Computed values

Crystal & System & Functional & Remark & Bonded N–C distance [angstrom] & Bonded N–Sn distance [angstrom] & Interatomic distance of the N-Ti bond (adsorbate to substrate) [angstrom] & Δz above the uppermost heavy atom of the adsorbate-free surface [angstrom] \\
\hline
bare TiN(100) & N atom (in C6H18N3Sn; bonded to 2 C and Sn, and to Ti of the surface; one of 3 alike) of the adsorbed product of the step Sn(NMe2)4 → Sn(NMe2)3* + NMe2*, coverage 0.86 per nm² & r2SCAN+rVV10 & the product may have lower forms & 1.47 & 2.29 & 2.27 & 2.3 \\